Computed values

baddeleyite-type hafnia, B in an interstitial position (Bᵢ), charge state +3 / r2SCAN / Bader charge of O (one atom 1.4 Å from the defect's centre) -1.49 e / Bader charge of O (mean over 2 atoms 1.5 Å from the defect's centre, the lower in value of 2 sorts there) -1.48 e / Bader charge of O (one atom 1.5 Å from the defect's centre, the higher in value of 2 sorts there) -1.44 e / Bader charge of Hf (mean over 2 atoms 2.4 Å from the defect's centre) 2.60 e / Bader charge of Hf (one atom 2.6 Å from the defect's centre) 2.62 e / Bader charge of O (one atom 3.0 Å from the defect's centre) -1.35 e
excess oxygen atom in a-WN, one simulation box, in the deepest energy well, surrounded by W at 1.98, 2.07 and 2.14 Å / r2SCAN (remark: a learned potential made the glass) / Bader charge of O -1.11 e / rough partial volume of O 3.3 Å³ / largest displacement of a host atom (one of W) 1.07 Å
germanium (Ge), substitutional O (O_Ge), at the measured lattice, charge -2, atom: O with 2 Ge at 1.82 to 1.83 Å, part of the defect / r2SCAN / Bader charge of O (ground state) -1.22 e
bare, unpassivated (101̄0) GaN, O atom (in Cl2MoO2; bonded to Mo) of reacted MoO2Cl2 (split into ClMoO2 (on Ga and N) and Cl (on Ga)), coverage = 1.01/nm2 / r2SCAN on r2SCAN+rVV10 geometries (remark: other products may be lower) / Bader charge of O (ground state) -0.73 e
alpha-aluminum oxide, C in an interstitial position (Cᵢ), charge state +2 / r2SCAN (remark: metastable, as the same atoms form a lower defect) / Bader charge of O (one atom 2.8 Å from the defect's centre) -1.67 e / Bader charge of Al (mean over 2 atoms 2.9 Å from the defect's centre) 2.51 e / Bader charge of O (one atom 2.9 Å from the defect's centre) -1.67 e / Bader charge of O (one atom 3.0 Å from the defect's centre) -1.67 e / Bader charge of O (one atom 3.5 Å from the defect's centre) -1.67 e / Bader charge of O (one atom 3.8 Å from the defect's centre) -1.68 e
Pt in Fm-3m, interstitial O, most stable site, O next to 4 Pt / r2SCAN (remark: run without spin, though r2SCAN would give the crystal moments) / Bader charge of O -0.77 e / Bader volume of O 7.4 Å³
rutile SnO2 in P42/mnm, Mg on Sn's site, charge -2, atom: O with 2 Sn at 1.99 to 2.01 Å and 1 Mg at 2.09 Å, 2.1 Å from the defect / r2SCAN / Bader charge of O (ground state) -1.33 e / change in the Bader charge of O (from the perfect crystal) -0.04 e
low-cristobalite SiO₂ (101) facet terminated by single silanols at 4.9/nm², surface O atom (bonded to Si, and to Y of the adsorbate; level with the adsorbate-free surface's top heavy atom; one of 2 alike) beside the adsorbed product of the step Y-O-H* + HfCl4 → Y-O-HfCl3* + HCl (earlier: YCp3 binds at O-H and loses Cp as CpH, then H2O replaces the grafted group's Cp with OH, releasing CpH (twice)), coverage = 0.61/nm2 / r2SCAN on r2SCAN+rVV10 geometries (remark: one OH had gained or lost an atom beforehand, which the equation doesn't show; the product may have lower forms) / Bader charge of O (ground state) -1.53 e / Bader charge of O (with the core hole, counting its charge) -0.85 e
c-indium(III) oxide, substitutional Au impurity at the In site (Au_In), charge 0, on the In site with 6 O at 2.13 to 2.23 Å, atom: O with 3 In at 2.05 to 2.11 Å and 1 Au at 2.63 Å, 2.6 Å from the defect / r2SCAN / Bader charge of O (ground state) -1.25 e / change in the Bader charge of O (from the perfect crystal) 0.04 e
IGZO (InGaZnO₄) in P2/m, monoclinic, substitutional Ag impurity at the Ga site (Ag_Ga), Ga/Zn row ordering, q = 0 / r2SCAN / Bader charge of O (mean over 2 atoms 2.0 Å from the defect's centre) -1.12 e / Bader charge of O (mean over 3 atoms 2.2 Å from the defect's centre) -1.19 e / Bader charge of Ga (one atom 3.1 Å from the defect's centre) 1.93 e / Bader charge of Zn (mean over 2 atoms 3.1 Å from the defect's centre) 1.34 e / Bader charge of Ga (mean over 2 atoms 3.4 Å from the defect's centre) 1.92 e / Bader charge of Zn (mean over 4 atoms 3.4 Å from the defect's centre) 1.33 e
zinc(II) oxide (ZnO), substitutional Ta impurity at the Zn site (Ta_Zn), charge +3, atom: O with 1 Ta at 1.90 Å and 3 Zn at 2.08 to 2.21 Å, 1.9 Å from the defect / r2SCAN / Bader charge of O (ground state) -1.23 e / change in the Bader charge of O (from the perfect crystal) 0.04 e
hydroxylated monoclinic ZrO₂(1̄11) surface (4.5 bridging OH/nm²), O atom (in Cl2HHfO; bonded to H and Hf, and to Zr of the surface) of the adsorbed product of the step O-HfCl3* + H2O → O-HfCl2(OH)* + HCl (earlier: HfCl4 binds at O-H and loses Cl as HCl), coverage = 0.75/nm2 / r2SCAN on r2SCAN+rVV10 geometries (remark: the product may have lower forms) / Bader charge of O (ground state) -1.31 e / Bader charge of O (with the core hole, counting its charge) -0.84 e / adsorbate's gain of Bader electrons with the core hole (which overstates the charge transfer) 0.28
argutite (germania), substitutional As impurity at the Ge site (As_Ge), charge state -1 / r2SCAN / Bader charge of O (mean over 6 atoms 2.0 Å from the defect's centre) -1.26 e / Bader charge of Ge (mean over 2 atoms 2.9 Å from the defect's centre) 2.59 e / Bader charge of O (mean over 4 atoms 3.3 Å from the defect's centre) -1.29 e / Bader charge of Ge (mean over 3 atoms 3.4 Å from the defect's centre) 2.58 e
ordered Hf₀.₅Zr₀.₅O₂ in Pc, monoclinic, H-vacancy pair (Hᵢ–Va_O), polar orthorhombic phase, Hf and Zr in alternate (001) planes, charge +1, on the O site with 2 Hf at 2.04 to 2.14 Å and 1 Zr at 2.17 Å, atom: O with 2 Hf at 2.10 to 2.31 Å and 2 Zr at 2.17 to 2.23 Å, 2.4 Å from the defect / r2SCAN (remark: the H fills the vacancy) / Bader charge of O (ground state) -1.35 e / change in the Bader charge of O (from the perfect crystal) -0.01 e
β-silicon nitride, vacancy-O pair (Va_Si–O_N), charge -3, on the N site with 3 Si at 1.73 Å, atom: O with 2 Si at 1.62 to 1.63 Å, part of the defect / r2SCAN / Bader charge of O (ground state) -1.62 e
disilicon dinitride oxide (Si₂N₂O) in Cmc2₁, orthorhombic, vacancy-O pair (Va_Si–O_N), charge -3, atom: O with 2 Si at 1.60 Å, part of the defect / r2SCAN / Bader charge of O (ground state) -1.63 e / change in the Bader charge of O (from the perfect crystal) 0.01 e